[r2SCAN] Ta₄W₂Ga₃C₃ (C2/c, monoclinic): states at Fermi level with spin-orbit coupling = 0.36 per eV per atom
[r2SCAN] Sr4Pt3Si (Pmm2): states at Fermi level with spin-orbit coupling = 0.42 per eV per atom
[r2SCAN+rVV10] hexagonal americium triiodide: states at Fermi level with spin-orbit coupling = 1.22 per eV per atom
[r2SCAN] Ba₂PtSn₆ (P3̄m1, trigonal): states at Fermi level with spin-orbit coupling = 0.39 per eV per atom
[r2SCAN] CaCuAuGe₂ (I4̄m2, tetragonal): states at Fermi level with spin-orbit coupling = 0.30 per eV per atom
[r2SCAN] Ca8Pt2Cu (Cm): states at Fermi level with spin-orbit coupling = 0.70 per eV per atom, cohesive energy with spin-orbit coupling = 3.20 eV/atom
[r2SCAN] In₃Ga₃Sn (R3̄, rhombohedral): states at Fermi level with spin-orbit coupling = 0.37 per eV per atom
[r2SCAN] PaIrPO (P4/nmm, tetragonal): states at Fermi level with spin-orbit coupling = 0.56 per eV per atom
[r2SCAN] Ra2InZrO6 (Fm-3m): states at Fermi level with spin-orbit coupling = 0.66 per eV per atom
[r2SCAN] ScHf₂Sn (Cmcm, orthorhombic): states at Fermi level with spin-orbit coupling = 0.55 per eV per atom
[r2SCAN] Ba₂Pd₄GeSb₃ (P4̄m2, tetragonal): states at Fermi level with spin-orbit coupling = 0.52 per eV per atom
[r2SCAN] D03 TaW₃: states at Fermi level with spin-orbit coupling = 0.38 per eV per atom, cohesive energy with spin-orbit coupling = 7.67 eV/atom
[r2SCAN] NdAu₃Al₇ (R3̄c, rhombohedral): states at Fermi level with spin-orbit coupling = 0.18 per eV per atom
[r2SCAN] MgTaRu₂ (Fm3̄m, cubic): states at Fermi level with spin-orbit coupling = 0.71 per eV per atom, cohesive energy with spin-orbit coupling = 5.75 eV/atom
[r2SCAN+rVV10] BiSbP (P-1): states at Fermi level with spin-orbit coupling = 0.13 per eV per atom
[r2SCAN] YScIr₂ (Cmmm, orthorhombic): states at Fermi level with spin-orbit coupling = 0.29 per eV per atom, cohesive energy with spin-orbit coupling = 6.12 eV/atom
[r2SCAN] Sc₅ZrAu₆ (Immm, orthorhombic): states at Fermi level with spin-orbit coupling = 0.68 per eV per atom
[r2SCAN] CuSbTe (P213): states at Fermi level with spin-orbit coupling = 0.51 per eV per atom
[r2SCAN] Y5Ir2Sn (I4/mcm): states at Fermi level with spin-orbit coupling = 0.83 per eV per atom
[r2SCAN] LaHfIr₂Al (I4̄m2, tetragonal): states at Fermi level with spin-orbit coupling = 0.64 per eV per atom, cohesive energy with spin-orbit coupling = 6.19 eV/atom
[r2SCAN] Ca₂Pt₇AlSi₃ (I4̄m2, tetragonal): states at Fermi level with spin-orbit coupling = 0.23 per eV per atom, cohesive energy with spin-orbit coupling = 5.39 eV/atom
[r2SCAN] Ni₆Pd₅Pt (Immm, orthorhombic): states at Fermi level with spin-orbit coupling = 1.25 per eV per atom
[r2SCAN] La₂Pd₂Au₃ (C2/m, monoclinic): states at Fermi level with spin-orbit coupling = 0.39 per eV per atom
[r2SCAN] MgRuIr₂Ga₄ (R3̄m, rhombohedral): states at Fermi level with spin-orbit coupling = 0.28 per eV per atom